Task: estimate the PBEsol+DMFT result for IrMo2Pt5 in Amm2.
Answer: max. long-lived d moment (PM state) 0.214 Bohr magnetons, largest instantaneous d-shell moment m_inst 1.792 Bohr magnetons and quasiparticle mass enhancement factor m*/mb 1.069

Task: estimate the PBEsol+DMFT result for RhRuZr6 in I4/mmm.
Answer: max. long-lived d moment (PM state) 0.102 Bohr magnetons, largest instantaneous d-shell moment m_inst 1.486 Bohr magnetons and quasiparticle mass enhancement factor m*/mb 1.040

Q: What does PBEsol+DMFT give for Co4Fe2Pd in R3m?
A: The max. long-lived d moment (PM state) is 1.478 Bohr magnetons, the largest instantaneous d-shell moment m_inst is 2.270 Bohr magnetons and the quasiparticle mass enhancement factor m*/mb is 2.628.

Task: estimate the PBEsol+DMFT result for Mn3AlTe6 in Pm (at 3 GPa).
Answer: max. long-lived d moment (PM state) 3.496 Bohr magnetons and largest instantaneous d-shell moment m_inst 3.656 Bohr magnetons

Task: estimate the PBEsol+DMFT result for BiMn2Sb in R-3m (keeping the Sc2SbBi lattice).
Answer: max. long-lived d moment (PM state) 3.882 Bohr magnetons and largest instantaneous d-shell moment m_inst 3.969 Bohr magnetons

Q: What does PBEsol+DMFT give for NiSe4Y5 in I4/m (+0.8% biaxial strain parallel to (001))?
A: The max. long-lived d moment (PM state) is 0.044 Bohr magnetons, the largest instantaneous d-shell moment m_inst is 1.029 Bohr magnetons and the quasiparticle mass enhancement factor m*/mb is 1.020.

Q: What does PBEsol+DMFT give for TiCoSi in Pnma (-2% uniaxial strain along [100])?
A: The max. long-lived d moment (PM state) is 0.170 Bohr magnetons, the largest instantaneous d-shell moment m_inst is 1.615 Bohr magnetons and the quasiparticle mass enhancement factor m*/mb is 1.256.

Q: What does PBEsol+DMFT give for NScTi2 in P6_3/mmc (keeping the Zr2ScN lattice)?
A: The max. long-lived d moment (PM state) is 0.204 Bohr magnetons, the largest instantaneous d-shell moment m_inst is 1.580 Bohr magnetons and the quasiparticle mass enhancement factor m*/mb is 1.138.